Simulation summary

| Compound | Symmetry | Case | Functional | Shortest Bi–Se separation, defect charge +2 [angstrom] | off-centre displacement of the Bi atom at charge +2 [angstrom] | Shortest Bi–Se separation, defect charge 0 [angstrom] | off-centre displacement of the Bi atom at charge 0 [angstrom] |
|---|---|---|---|---|---|---|---|
| orthorhombic Sb2Se3 | Pnma | Bi on Sb's site, on the 4c site with 6 Se neighbours at a mean 2.95 Å | DD-RSH-CAM | 2.79 | 0.51 | 2.77 | 0.12 |